Calculated properties

Te2Br (space group Pnma)
functional: r²SCAN + SOC
E_g (r2SCAN+SOC): 0.45 eV
observed: Te2Br (phase not stated): band gap = 0.6 eV (single crystal, electrical conductivity vs temperature)